Simulation summary

formula	system	method	remark	Al 2p3/2 relative binding energy (substrate line set to zero) [eV]
pristine α-Al$_2$O$_3$(0001)	Al atom (bonded to 3 C, and to O and Al of the surface) of intact adsorbed AlEt3, surface coverage 0.73 nm⁻²	HSE06 ΔSCF on r²SCAN+rVV10 geometries	its lab check passed, but had no case like this; at best metastable, as a reacted form is lower	-0.26